Crystal & Symmetry & System & Theory & Strain energy E$_s$ [meV/atom] & Mean in-plane stress σ$_∥$ (positive = tensile) [GPa] \\
\hline
CaMg$_2$As$_2$ & P$\bar{3}$m1, trigonal & +1.5% biaxial strain in the (0001) plane, other dimensions held & PET-MAD-S 1.6 (machine-learned potential) & 4.356 & 1.932 \\